Formula, Symmetry, System, Functional, Remark, Result
ordered Sn0.5Ge0.5O2, Cmmm, uniaxial strain ∥ [100]: +1.5%, DFT-LDA, -, lowest optical phonon at the zone centre (negative if imaginary) 114.1 cm⁻¹
tantalum disulphide, -, "isolated sheet, biaxially strained in plane by +1%", SevenNet-0 (machine-learned potential), -, lowest optical phonon at the zone centre (negative if imaginary) 120.7 cm⁻¹
Au2In, I4/mmm, -, MACE-MPA-0 (machine-learned potential), -, lowest optical phonon at the zone centre (negative if imaginary) 67.99 cm⁻¹
MoNb, Cmmm, -1% isotropic strain within the (001) plane, MACE-MPA-0 (machine-learned potential), -, lowest optical phonon at the zone centre (negative if imaginary) 172.6 cm⁻¹
B2In5N7, R3m, -, GFN1-xTB (tight binding), -, lowest optical phonon at the zone centre (negative if imaginary) -289.6 cm⁻¹
tetragonal barium titanium oxide, -, -0.75% isotropic strain within the (001) plane, DFT (PBEsol), doubtful, lowest optical phonon at the zone centre (negative if imaginary) 69.52 cm⁻¹
CdEuHgPd, F-43m, -, MACE-MPA-0 (machine-learned potential), -, lowest optical phonon at the zone centre (negative if imaginary) 46.29 cm⁻¹
ordered In0.2Al0.8P, R3m, -, SevenNet-l3i5 (machine-learned potential), -, lowest optical phonon at the zone centre (negative if imaginary) 53.91 cm⁻¹
BaCa2O9Sn3, P4/mmm, -, rigid-ion Morse (force field), -, lowest optical phonon at the zone centre (negative if imaginary) -45.16 cm⁻¹
AsCdPTi, R3m, +2% isotropic strain within the (0001) plane, PET-MAD-S 1.6 (machine-learned potential), -, lowest optical phonon at the zone centre (negative if imaginary) 55.21 cm⁻¹
Ru5Ta3W2, P4/mmm, -, MACE-MPA-0 (machine-learned potential), -, lowest optical phonon at the zone centre (negative if imaginary) 31.73 cm⁻¹
Sr2BiTaO6, P21/c, -, MACE-MPA-0+D3(BJ) (machine-learned potential), -, lowest optical phonon at the zone centre (negative if imaginary) -148.7 cm⁻¹
ZrCo3B2, P6/mmm, +1% uniaxial strain along [11-20], PET-OMAD-S (machine-learned potential), -, lowest optical phonon at the zone centre (negative if imaginary) 144.0 cm⁻¹
BiNaO2, C2/c, -, r2SCAN meta-GGA, -, lowest optical phonon at the zone centre (negative if imaginary) 75.34 cm⁻¹
Co3MoSi8, Cmmm, -, SevenNet-0 (machine-learned potential), doubtful: it relaxed to a cell whose proportions differ from the given one's by over 8%, lowest optical phonon at the zone centre (negative if imaginary) -43.63 cm⁻¹
CaCd2O4Zn, P3m1, -, PET-OMat-S (machine-learned potential), -, lowest optical phonon at the zone centre (negative if imaginary) 40.53 cm⁻¹
ordered Ta0.5Nb0.5N, P-62m, -, SevenNet-0 (machine-learned potential), -, lowest optical phonon at the zone centre (negative if imaginary) 119.3 cm⁻¹
AlFeO6Y2, Fm-3m, -, PET-OMat-S (machine-learned potential), -, lowest optical phonon at the zone centre (negative if imaginary) -303.4 cm⁻¹
GeSi13, R3, -, GFN1-xTB (tight binding), -, lowest optical phonon at the zone centre (negative if imaginary) 112.8 cm⁻¹
hcp metallic silver, -, uniaxial strain ∥ [0001]: -0.5%, DFT-LDA, -, lowest optical phonon at the zone centre (negative if imaginary) 77.19 cm⁻¹
lanthanum lutetium oxide, P3m1, under 8 GPa, DFT (PBE), -, lowest optical phonon at the zone centre (negative if imaginary) 104.6 cm⁻¹; mean electronic relative permittivity 4.572
MoS4Sn, P-6m2, -2% isotropic strain within the (0001) plane, PBE+D3(BJ), -, lowest optical phonon at the zone centre (negative if imaginary) 33.07 cm⁻¹
ordered GaTe0.25Se0.25S0.5, Fmm2, -, MACE-MPA-0 (machine-learned potential), -, lowest optical phonon at the zone centre (negative if imaginary) -51.17 cm⁻¹
TaSi4C5, R3m, -, PET-OMat-S (machine-learned potential), -, lowest optical phonon at the zone centre (negative if imaginary) 78.48 cm⁻¹
VSe2, P-3m1, on the lattice of HfSe2, DFT-LDA, -, lowest optical phonon at the zone centre (negative if imaginary) -42.48 cm⁻¹
L12 LuAl3, Pm-3m, "+2% biaxial strain in the (001) plane, other dimensions held", PET-OMAD-S (machine-learned potential), -, lowest optical phonon at the zone centre (negative if imaginary) 147.5 cm⁻¹
Co2GeLuSi, I4mm, -, DFT (PBE), -, lowest optical phonon at the zone centre (negative if imaginary) 118.4 cm⁻¹
Co9Mn5, P3m1, -, PET-OMat-S (machine-learned potential), -, lowest optical phonon at the zone centre (negative if imaginary) 38.89 cm⁻¹
As4Cr3Ni, P-3m1, -, SevenNet-l3i5 (machine-learned potential), -, lowest optical phonon at the zone centre (negative if imaginary) 82.88 cm⁻¹
tiemannite (mercury(II) selenide), -, +1.5% isotropic strain within the (001) plane, r2SCAN meta-GGA, -, lowest optical phonon at the zone centre (negative if imaginary) 108.8 cm⁻¹
HfPdSiW, Pmmm, under 5 GPa, SevenNet-l3i5 (machine-learned potential), doubtful: it relaxed to a cell whose proportions differ from the given one's by over 8%, lowest optical phonon at the zone centre (negative if imaginary) 82.27 cm⁻¹
CuOSY, Pmm2, -, DFT (PBE), -, lowest optical phonon at the zone centre (negative if imaginary) 75.07 cm⁻¹